Compound, Symmetry, Case, Functional, Remark, Result
amorphous In-Zn oxide (In:Zn = 1:1), -, hydroxyl's H at interstitial H (charge -1; with two electrons trapped on metals), HSE06 on r2SCAN geometries, "such values missed their lab check, which had only other elements; a learned potential made the glass; most sites may ionize in a larger cell; some sites aren't minima in HSE06; most sites include a lasting rearrangement of the glass; most sites are probably less stable than at charge +1", "²H quadrupole coupling constant magnitude C_Q averaged over the 7 sites where the parent O is coordinated by 3 In 0.245 MHz; absolute ²H quadrupole coupling constant C_Q, averaged over the 3 sites where the attached O is coordinated by 1 In and 2 Zn 0.251 MHz; ²H quadrupole coupling constant magnitude C_Q averaged over the 4 sites where the parent O is coordinated by 3 Zn 0.234 MHz"
low-density amorphous structure of InGaZnO4 at 5.53 grams per cubic centimetre, -, "In atom (bonded to 5 O; 2.53 Å from the defect) at interstitial H (charge +1; as a hydroxyl; nearest metals In at 2.5 Å, In at 2.6 Å, Ga at 2.9 Å, In at 3.2 Å and In at 3.5 Å)", HSE06 on r2SCAN geometries, "such values missed their lab check, which had only other elements; a learned potential made the glass", nuclear quadrupole interaction constant C_Q(¹¹⁵In) 350 MHz
"indium zinc oxide (amorphous, 1 In per 5 Zn)", -, "O atom (neighbours Zn at 1.84 Å (which has 4 O), Zn at 1.98 Å (4 O), Zn at 2.05 Å (5 O), In at 2.16 Å (6 O)), undefected host, quenched structure no. 3, broadening width 1 eV, energies corrected to reproduce the experimental peak in ZnO", r2SCAN with a full core hole, not checked against measurements; a learned potential made the glass, absolute height of the 1st of 4 peaks in the oxygen K-edge absorption spectrum 0.80 Mb; σ_abs at O K-edge peak 2 of 4 0.89 Mb; absolute height of the 3rd of 4 oxygen K-edge absorption peaks 0.79 Mb; O K-edge XAS peak cross-section (peak 4 of 4) 0.40 Mb
(111) surface of β-PbF2, -, "reaction PbCl* + F* + HCl(g) → PbCl2* + HF(g) at a top Pb atom (originally bonded to 7 F), lateral cell area of 1.35 nm²", rev-vdW-DF2//r2SCAN+rVV10, not checked against measurements; may include a rearrangement of the surface, ΔE of ligand uptake -0.30 eV
4H-SiC(0001) surface with each topmost Si atom terminated by one H atom, -, "etch step (*C)3Si• + PF5(g) → (*C)3SiF + PF4(g) (the dangling bond taking F from PF5), periodic slab with a lateral area of 0.98 nm²", r2SCAN+rVV10, on the hexagonally stacked one of this polytype's two terraces, "calculated band gap of the thin slab before the reaction step, including surface states 1.74 eV; calculated HOMO–LUMO gap of the thin slab at the transition state, including surface states 0.93 eV; calculated HOMO–LUMO gap of the thin slab after the step (including surface states, any gaseous product removed) 2.82 eV"
Si3H8* → SiH3SiH2SiH2* + H* on Si-terminated C54-TiSi2(111) with preadsorbed N(CH3)2 at 3.7 nm⁻², -, simulation cell of 1.36 nm² in the surface plane, harmonic transition-state theory on optB88-vdW//rev-vdW-DF2, "the same calculation in rev-vdW-DF2 missed its lab check on clean surfaces' barriers; an adsorbed state may be short-lived; it may split as it lands; the surface itself rearranges; the layer rearranges into a higher form than its reference, and a lower one may exist", decadic logarithm of the forward rate coefficient in s⁻¹ at 200 °C -0.5; decadic logarithm of the forward rate coefficient in s⁻¹ at 300 °C 1.4; decadic logarithm of the forward rate coefficient in s⁻¹ at 400 °C 2.7
GaAs (F-43m) with Sc on 6.25% of the Ga sites (1.4×10²¹ cm⁻³), -, "periodic array of neutral dopants, at the undoped r2SCAN lattice, no spin-orbit coupling", LAK on r2SCAN geometries, not checked against measurements, "root-mean-square matrix element for electron scattering by dopants, multiplied by the cell volume, at wavevector transfer 1.11 Å⁻¹ and 0.41 eV from the band edge 70 eV Å³"
amorphous Ga2O3 (a-Ga2O3), -, "Ga atom (bonded to 4 O; 3.38 Å from the defect) at an O vacancy (charge 0; the missing O was bonded to 3 Ga; nearest metals Ga at 1.4 Å, Ga at 1.7 Å, Ga at 2.3 Å, Ga at 3.3 Å and Ga at 3.4 Å)", LAK on r2SCAN geometries, "such values missed their lab check; a learned potential made the glass; includes a lasting rearrangement of the glass; the sign means little, as η is near 1", gallium-71 quadrupolar coupling C_Q 20.2 MHz
antiparallel bilayer of MgCl2 on PtS2 with AbC CbA stacking, -, "stacking notation starts at the bottom, capitals mark anions, common in-plane lattice imposed on the layers", r2SCAN+rVV10, not checked against measurements, relative energy ΔE (reference: AbC AcB stacking) 55.31 meV per unit cell; interlayer distance between facing atomic planes 3.723 Å; electrostatic potential jump from the vacuum below to the vacuum above 59.9 mV
the reaction Ru(cymene)(tmm)* → Ru(cymene)* + tmm* on Ru(0001) precovered with 7.5 CO per nm², -, "1.59 nm² cell, cymene: p-cymene, tmm: trimethylenemethane", harmonic transition-state theory on optB88-vdW//rev-vdW-DF2, "the same calculation in rev-vdW-DF2 missed its lab check on clean surfaces' barriers; the path may rise further; any barrier to entering the layer is left out; only an estimate, as no saddle converged; may be too fast, as any rise to the separated fragments isn't counted", "log10 of the reactive sticking coefficient at 300 °C, neglecting site blocking by the layer -0.7"
individual Co atom on an uncovered InP(110) substrate, -, allowing chemical reaction with the surface, r2SCAN+rVV10, "this method missed its lab check; an atom lies within the surface; it reacts with the surface, and a lower structure may well be missing", "−E_ads, relative to the free atom (positive for stable adsorption) 3.54 eV"
a single Al adatom at a close-packed step of Ta(110), -, -, r2SCAN+rVV10, this method missed its lab check on barriers; the program warned about an electronic state; the slab's magnetism may be an artefact, "terrace hopping barrier, upper terrace 0.377 eV; step-descent barrier by hopping, from the upper step edge 1.015 eV; Ehrlich-Schwoebel (ES) barrier, hopping mechanism, as descent saddle minus terrace saddle 0.575 eV; E_ex for descent of the step (from the upper edge) 0.464 eV; ES barrier for descent by exchange, E_saddle(step) − E_saddle(terrace) 0.024 eV"
α-cristobalite SiO2(101) surface with 4.9 single silanol groups per nm², -, "band of the Hf-O stretch of OH bonded to Hf (one mode per cell) at the reacting site before the step O-HfCl2(OH)* + H2O → O-HfCl(OH)2* + HCl (earlier: HfCl4 binds at O-H and loses Cl as HCl, then H2O replaces the grafted group's Cl with OH, releasing HCl), lateral cell size 1.6 nm²", DFT (PBEsol), "not checked against measurements; less sure, as it couples to atoms that were held; rough, from few k-points", sum of the two in-plane components of the infrared intensity per cell 210 km/mol
In solute atom at the [001] symmetric tilt Σ5 (310) grain boundary in face-centred cubic Rh, -, 1 solute atom per 0.91 nm², r2SCAN meta-GGA, not checked against measurements, "surface segregation energy from a substitutional site in bulk Rh, solute left at its as-cleaved site (negative if bound) -1.34 eV"
"Sb-doped Si3Ge (P-4m2, 1.04% of Si sites substituted, 3.8×10²⁰ cm⁻³)", -, "chemically ordered alloy, supercell of neutral dopants, mm2 dopant site with 2 Si and 2 Ge nearest neighbors, lattice constants from undoped r2SCAN, SOC not included", r2SCAN meta-GGA, "the same calculation in HSE06 missed its lab check; another form is close in energy, and other methods may prefer it; the sampled k-points may miss some valleys", Fermi level relative to the valence band maximum 0.836 eV; electron optical effective mass 0.434 m_e; unscreened plasma frequency 1.09 eV
HfZrO4, Pc, "Ga on Hf's site next to Si on Hf's site, polar orthorhombic phase, Hf and Zr in alternate (001) planes, charge -1, C1 symmetry, local vibrational mode: the 2nd highest of 3, mainly a stretch of O-Si", r2SCAN meta-GGA, -, mode kinetic energy fraction on O at 1.66 Å from the defect's Si 0.60; mode kinetic energy fraction on the defect Si 0.18; mode kinetic energy fraction on O at 1.64 Å from the defect's Si 0.12; mode kinetic energy fraction on O at 1.68 Å from the defect's Si 0.06
"indium gallium oxide (amorphous, 1 In per 5 Ga)", -, "O atom (of a hydroxyl; neighbours Ga at 2.07 Å (which has 5 O), In at 2.24 Å (6 O), In at 2.26 Å (6 O); H at 0.978 Å; 0.98 Å from the defect) at interstitial H (charge +1; as a hydroxyl; nearest metals In at 2.4 Å, Ga at 2.5 Å, In at 2.6 Å, Ga at 3.0 Å and Ga at 3.4 Å), spectral broadening 1 eV, measured ZnO peak used as the energy calibration standard", r2SCAN with a full core hole, such values missed their lab check; a learned potential made the glass, "O K-edge absorption onset at a cross section of 0.25 Mb 533.80 eV; centre of gravity of the oxygen K-edge X-ray absorption spectrum over 528–548 eV 539.52 eV; energy of the 1st of 3 peaks in the oxygen K-edge X-ray absorption spectrum 535.9 eV; E_peak (O K-edge XAS, 2nd of 3 peaks) 539.4 eV; O K-edge XAS peak energy E_peak (3rd of 3) 542.0 eV"
clean amorphous Al2O3, -, "O atom (in CH3O; bonded to C, and to Al of the surface; accepting an H bond from O) of reacted MeOH (split into CH3O (on Al) and H (on O)), surface concentration Γ = 0.90 nm⁻²", r2SCAN ΔSCF on r2SCAN+rVV10 geometries, "not checked against measurements; one small patch, and a learned potential made the glass; other products may be lower", chemical shift ΔE_b of the O 1s binding energy relative to O bound to H and C in gaseous methyl alcohol -1.82 eV; initial-state part of the O 1s shift (relative to O bonded to H and C in gaseous MeOH) 0.05 eV; final-state (screening) part of the O 1s shift (relative to O bonded to H and C in gaseous MeOH) -1.87 eV
O vacancy near the interface of SiO2 on the polar faces of Al0.25Ga0.75N, -, "1.0 Å on the a-SiO2 side of interface 1, Al0.25Ga0.75N(0001) metal face", r2SCAN meta-GGA, one site in one model; includes a wider rearrangement of the stack; the same calculation in HSE06 missed its lab check, "E(+2/0) − E_V, with E_V of Al0.25Ga0.75N 1.69 eV"
the aqueous cleavage of the Sn-O bond of Sn(OH)-OSnOH (a cluster model of SnO) by HF, -, "3 further explicit waters, etchant at 1 mol/L, a path on which the metal first binds the new group", LC-ωPBE-D3(BJ)/SMD//B3LYP-D4, "this method missed its lab check; the change with temperature is unreliable; rough, as its top isn't a saddle; the metal has fewer neighbors than in many solids, so may react far more easily than its film; the metal may hold too few waters; ωB97M-V's barriers on metals are below measured ones; forms with a further bridge, which can be much lower, were left out", log10(k_Eyring/s⁻¹) per bond at 80 °C with 1 mol/L etchant 8.3
homogeneous gas reaction SiF4 + GeH2 → GeH2FSiF3 (bond insertion), -, -, ωB97X-D3(BJ), -, "Δ‡S at 298 K and 1 bar (singlet PES, referenced to separated reactants) -141.0 J/(mol K); ZPE(TS) − ΣZPE(isolated reactants) for the singlet path 9.0 kJ/mol"
MgO, Fm-3m, "Ga on Mg's site next to Ga on Mg's site, charge +1, spin 1/2, about C2v symmetry, nucleus: O with 1 Ga at 2.03 Å and 5 Mg at 2.12 to 2.20 Å, 3.67 Å from the atom with the most spin, mean of 2 alike", PBEsol on HSE06 geometries, this charge is never the stable one, isotropic part of the ¹⁷O hyperfine tensor -16.6 MHz; anisotropic part b of the ¹⁷O hyperfine interaction (A∥ = a_iso + 2b) -0.39 MHz; nuclear quadrupole coupling constant of ¹⁷O -2.50 MHz; ∫(ρ↑ − ρ↓) dV over the atom's Voronoi cell 0.004 electrons
RhSi, Pnma, "Na migration by the vacancy mechanism, on Si's site, paired with a vacancy of Si, axes b < a < c", optB86b-vdW on r2SCAN geometries, not checked against measurements; the host rearranges differently round the pair and the lone vacancy, solute–vacancy binding energy (positive = attractive) 0.55 eV
trimolybdenum silicide (Mo3Si), Pm-3n, "vacancy-mediated migration of Nb, Mo-substitutional, in a pair with V_Mo, rich limits at Δμ_i = 0 or zero vacancy formation energy, whichever is reached first, without other compounds", r2SCAN meta-GGA, this method missed its lab check; diffusion in real samples may be far faster, activation energy for diffusion including vacancy formation in the molybdenum-rich limit 5.52 eV; activation energy for diffusion including vacancy formation in the silicon-rich limit 5.08 eV
"hexafluorobutadiene adsorbed on fluorinated bixbyite Y2O3(111), with 3.1 bridging F per nm²", -, "coverage 0.52 per nm², reacted: split into C4F4 (on O and Y) and 2 × F (on Y), 2 C-F bonds opened", ωB97M-V//r2SCAN+rVV10, not checked against measurements; other products may be lower, reactive adsorption energy relative to the gas-phase molecule (negative = exothermic) -3.66 eV
iridium (Ir), Fm-3m, "Ge randomly substituted for Ir, 5.8 defects per 100 lattice sites", r2SCAN on PBEsol geometries, -, N(E_F) 0.84 states/(eV atom)
hydrogenated a-SiC containing 42 atom % H (Si40C44H60 supercell), -, "reaction Si-CH3 + CH3OH → Si-OCH3 + CH4 of one molecule with one Si-CH3 bond, at one 1.85 Å bond picked for a low transition state, with the attacked Si bonded to 4 C, and the leaving C to 3 H and 1 Si at angles of 105°, 111° and 116° to the bond, in the product", r2SCAN+rVV10, the glass is a bond-switching model, partial charge of the attacked silicon from Bader analysis 2.90 e; net Bader charge on the reacting molecule's O -1.39 e
amorphous In-Ga oxide (In:Ga = 2:1), -, "O atom (bonded to 1 In and 2 Ga; 3.57 Å from the defect) at interstitial H (charge +1; as a hydroxyl; nearest metals In at 2.3 Å, In at 2.6 Å, In at 2.7 Å, In at 2.7 Å and Ga at 3.0 Å)", HSE06 on r2SCAN geometries, such values missed their lab check; a learned potential made the glass, ¹⁷O NMR quadrupolar coupling parameter C_Q 4.95 MHz
surface step Al(CH3)2* + RuCl4* → Al(CH3)2Cl* + RuCl3* on the Al/Ru-terminated (110) face of RuAl, -, -, rev-vdW-DF2, this method missed its lab check, activation barrier from reactants adsorbed at infinite separation 0.56 eV
interstitial O near the SiO2/Si(110) interface, -, "located 5.7 Å from interface 2 within a-SiO2, at q = 0 bonded to 1 H + 1 O, at q = -2 bonded to 1 H + 1 Si", HSE06 hybrid DFT, one site in one model; one charge is only metastable; the defect moves or rebonds away from this site; this method missed its lab check, thermodynamic transition level ε(0/-1) relative to the Si valence band maximum 1.15 eV; E_CBM(Si) − ε(0/-1) -0.02 eV; 0/-1 trap level above the valence band edge of amorphous SiO2 4.74 eV; energy from the 0/-1 transition level up to the amorphous SiO2 CBM 2.73 eV
"HfO2:Y (Pca2₁, 6.25% cation-site substitution, 1.56% of O sites vacant for charge balance)", -, "(111) film, +3% biaxial strain, one Hf30Y2O63 SQS, lowest-barrier unconstrained switching path found, 32 f.u.", HSE06 on r2SCAN+rVV10 geometries, -, calculated band-gap energy (at the transition state) 5.3 eV
amorphous indium gallium zinc oxide with an atomic ratio of In:Ga:Zn = 2:3:1, -, "O atom (bonded to 2 In and 2 Ga; to 1 In and 2 Ga without the defect; 2.94 Å from the defect) at interstitial H (charge -1; as H on metal; nearest metals In at 1.7 Å, In at 3.0 Å, Ga at 3.1 Å, Ga at 3.3 Å and Ga at 3.6 Å)", r2SCAN meta-GGA, "not checked against measurements; a learned potential made the glass; usually not the lowest form at this charge; without the cell's charged background, about 0.2 eV higher per unit of positive charge; with the core hole its sign may differ", initial-state O 1s core-level binding energy shift relative to the O average in the defect-free film 0.26 eV; initial-state O 1s core-level shift (CLS) from the same atom's binding energy in the pristine structure -0.26 eV